According to r2SCAN, HfAu2Zn (P63/mmc) has a states at the Fermi level per eV per atom of its element (Hf 5d) of 1.41, a states at the Fermi level per eV per atom of its element (Au 5d) of 0.15 and a states at the Fermi level per eV per atom of its element (Zn 3d) of 0.007.
At the r2SCAN level, Ca2IrGa2 (C2/m) shows a states at the Fermi level per eV per atom of its element (Ca 3d) of 0.29, a states at the Fermi level per eV per atom of its element (Ir 5d) of 0.39, a states at the Fermi level per eV per atom of its element (Ga 4s) of 0.032 and a states at the Fermi level per eV per atom of its element (Ga 4p) of 0.47.
At the r2SCAN level, Ti4NiRu (P4/mmm) shows a states at the Fermi level per eV per atom of its element (Ti 3d) of 0.76, a states at the Fermi level per eV per atom of its element (Ni 3d) of 0.43 and a states at the Fermi level per eV per atom of its element (Ru 4d) of 0.30.
At the r2SCAN level, Sr2Ag9Zn6 (P6/mmm) shows a states at the Fermi level per eV per atom of its element (Sr 4d) of 0.48, a states at the Fermi level per eV per atom of its element (Ag 4d) of 0.040 and a states at the Fermi level per eV per atom of its element (Zn 3d) of 0.005.
According to r2SCAN, FeCo2Ir9 (P4/mmm) has a states at the Fermi level per eV per atom of its element (Fe 3d) of 0.46, a states at the Fermi level per eV per atom of its element (Co 3d) of 0.74 and a states at the Fermi level per eV per atom of its element (Ir 5d) of 0.80.
According to r2SCAN, Ba2MgAu3 (Fmmm) has a states at the Fermi level per eV per atom of its element (Ba 5d) of 1.05 and a states at the Fermi level per eV per atom of its element (Au 5d) of 0.051.
According to r2SCAN, LaScRu (P4/nmm) has a states at the Fermi level per eV per atom of its element (La 5d) of 0.88, a states at the Fermi level per eV per atom of its element (La 4f) of 0.030, a states at the Fermi level per eV per atom of its element (Sc 3d) of 0.58 and a states at the Fermi level per eV per atom of its element (Ru 4d) of 0.23.
At the r2SCAN level, AgTi2S4 (C2/m) shows a states at the Fermi level per eV per atom of its element (Ag 4d) of 0.073, a states at the Fermi level per eV per atom of its element (Ti 3d) of 1.50 and a states at the Fermi level per eV per atom of its element (S 3p) of 0.13.
According to r2SCAN, NbCoRhZn (F-43m) has a states at the Fermi level per eV per atom of its element (Nb 4d) of 0.60, a states at the Fermi level per eV per atom of its element (Co 3d) of 0.29, a states at the Fermi level per eV per atom of its element (Rh 4d) of 0.36 and a states at the Fermi level per eV per atom of its element (Zn 3d) of 0.008.
At the r2SCAN level, ScZr2Zn2 (Cmcm) shows a states at the Fermi level per eV per atom of its element (Sc 3d) of 0.86, a states at the Fermi level per eV per atom of its element (Zr 4d) of 0.90 and a states at the Fermi level per eV per atom of its element (Zn 3d) of 0.013.
At the r2SCAN level, Ca3Au8Sn3 (C2/m) shows a states at the Fermi level per eV per atom of its element (Ca 3d) of 0.33, a states at the Fermi level per eV per atom of its element (Au 5d) of 0.088, a states at the Fermi level per eV per atom of its element (Sn 5s) of 0.063 and a states at the Fermi level per eV per atom of its element (Sn 5p) of 0.59.
According to r2SCAN, TaRuRhZn (F-43m) has a states at the Fermi level per eV per atom of its element (Ta 5d) of 0.063, a states at the Fermi level per eV per atom of its element (Ru 4d) of 0.14, a states at the Fermi level per eV per atom of its element (Rh 4d) of 0.11 and a states at the Fermi level per eV per atom of its element (Zn 3d) of 0.002.
According to r2SCAN, Ti5Ta2Pd (Fmm2) has a states at the Fermi level per eV per atom of its element (Ti 3d) of 1.03, a states at the Fermi level per eV per atom of its element (Ta 5d) of 1.04 and a states at the Fermi level per eV per atom of its element (Pd 4d) of 0.14.
According to r2SCAN, Sc6SiP2Se3 (C2/m) has a states at the Fermi level per eV per atom of its element (Sc 3d) of 0.56, a states at the Fermi level per eV per atom of its element (Si 3p) of 0.10, a states at the Fermi level per eV per atom of its element (P 3p) of 0.052 and a states at the Fermi level per eV per atom of its element (Se 4p) of 0.064.
According to r2SCAN, Ca8Cu2Zn (Cm) has a states at the Fermi level per eV per atom of its element (Ca 3d) of 0.61, a states at the Fermi level per eV per atom of its element (Cu 3d) of 0.043 and a states at the Fermi level per eV per atom of its element (Zn 3d) of 0.004.
According to r²SCAN+rVV10, PdTe5 (P2/m) has a states at the Fermi level per eV per atom of its element (Pd 4d) of 0.25, a states at the Fermi level per eV per atom of its element (Te 5s) of 0.024 and a states at the Fermi level per eV per atom of its element (Te 5p) of 0.36.